When bis(cyclopentadienyl)ruthenium adsorbed on a full inhibitor layer of trimethoxy(propyl)silane (bound by Si(nPr)(OMe)3 + H* → SiC5H13O2* + CH4O; 2.8 per nm²) on amorphous SiO2 surface with an OH density of 4.1 nm⁻² (lateral cell area 1.45 nm², under 10 Pa of gas) is calculated with transition-state theory on rev-vdW-DF2//r2SCAN+rVV10 (remark: not checked against measurements; one patch of a glass that a learned potential made; the slab has a lower form; with estimated vibrations), the log10 of the equilibrium fractional coverage by the intact molecule, ignoring reactions (250 °C) is -8.5.